{"formula": "Sn4AsTe2S", "sg": "P2/m", "case": "S_Te⁰ defect (site 1 of 2), supercell of 32 atoms", "xc": "r2SCAN", "D(E) averaged from about 0.4 eV below to about 0.4 eV above EF [states/eV per atom]": 0.350}
{"formula": "BaIr2Sn2", "sg": "Cmme", "case": "Pt substituting for Ir (4-fold site), 1 in 12", "xc": "r2SCAN", "D(E) averaged from about 0.4 eV below to about 0.4 eV above EF [states/eV per atom]": 0.599}